Calculated properties

Compound; Method; Remark; Result
CdZnTe2(100) [zincblende (110)] grown on HgCdTe2(112) [zincblende (110)], fit 4; r2SCAN+rVV10; not checked against measurements; "valence offset (film less substrate) -0.11 eV; conduction offset (film less substrate) 0.96 eV"
film of Ir4Si5(100) on hexagonal MoTe2(0001); r2SCAN+rVV10; -; "shortest distance across 2.59 Å; interface dipole 0.52 eV"